Computed values

| compound | symmetry | case | theory | remark | result |
|---|---|---|---|---|---|
| Ca2Mg(PO4)2·2H2O | P-1 | N on O's site, site 2i at 0.07 0.95 0.28 | r2SCAN with HSE06 band edges | - | (+/0) defect level above the top of the valence band 1.64 eV; (+/0) defect level below the bottom of the conduction band 5.84 eV; (0/−) defect level above the top of the valence band 3.06 eV; (0/−) defect level below the bottom of the conduction band 4.42 eV |
| Cu2Zn0.667Mg0.333SiSe4 | Pmn2_1 | random-alloy phase | HSE06 | - | calculated energy gap including spin-orbit interaction 1.76 eV; calculated band gap bowing parameter 0.18 eV |
| (100) YRhSi surface | Pnma | outermost layer a half layer of Y, subsurface Rh | r2SCAN | - | direction-averaged surface stress (tensile positive) 1.9 N/m |
| (001) RhSn2 surface | Cmce | outermost layer 2 Sn, subsurface Sn and, on the other side, outermost layer Sn, subsurface 2 Rh | r2SCAN | - | average surface energy 1.20 J m⁻²; average tensile surface stress (τ_11 + τ_22)/2 0.1 N/m |
| (101) Fe6GeSi surface | P4/mmm | outermost layer 2 Fe, subsurface GeSi | r2SCAN | - | vacuum work function 3.84 eV |
| (As0.9585Ni0.0415)2Se3 | P2_1/c | random-alloy phase | r2SCAN+rVV10 | - | mean nearest-neighbour As–Se distance 2.43 Å; mean nearest-neighbour Ni–Se distance 2.35 Å |
| SbTeSe4 | P2/m | - | r2SCAN+rVV10 | - | density of states at the Fermi level with spin-orbit coupling 0.39 per eV per atom |
| (010) Sr2InIrO6 surface | P2_1/c | outermost layer O, subsurface O | r2SCAN | - | local magnetic moment of the topmost Ir atoms 0.87 μB |
| hexagonal magnesium diboride | - | dilute Cu impurity | r2SCAN | it replaces Mg | heat of solution ΔH_sol at the solubility limit 1.43 eV; change in volume on solute incorporation -3.4 Å³ per solute atom |
| (10-1) SnSbSe3 surface | P2_1/m | outermost layer Se, subsurface Sn | r2SCAN+rVV10 | - | displacement of surface selenium atoms away from the middle of the slab 0.01 Å |
| In3GaP4 | P-43m | P_Ga center | HSE06 | - | (2+/+) defect level above the top of the valence band 1.05 eV; (2+/+) defect level below the bottom of the conduction band 0.52 eV; (+/0) defect level above the top of the valence band 1.11 eV; (+/0) defect level below the bottom of the conduction band 0.46 eV |
| Ag2TeSeS2 | Cc | (010) surface, ending in S over Ag | r2SCAN+rVV10 | - | displacement of surface sulfur atoms away from the middle of the slab -0.06 Å |
| (110) SrP3 surface | C2/m | outermost layer P, subsurface P and, on the other side, outermost layer Sr, subsurface P | r2SCAN | - | average surface energy 0.70 J m⁻²; average tensile surface stress (τ_11 + τ_22)/2 0.9 N/m |
| (10-1) LaMo2SbO9 surface | C2/c | outermost layer Sb, subsurface a half layer of O, O, O, Mo, a half layer of O and MoO | r2SCAN | - | unoccupied surface-state position below the conduction band edge 0.12 eV; direction-averaged surface stress (tensile positive) 0.3 N/m |
| CaSc2S4 | Pnma | - | r2SCAN with HSE06 band edges | - | p-type limit of E_F − E_V -0.04 eV; n-type doping limit (E_CBM − E_F) -0.09 eV |
| (101) Sr4As2O surface | I4/mmm | outermost layer Sr, subsurface As, from the bulk band edges | r2SCAN+rVV10 | - | ionization potential (IP) 2.73 eV |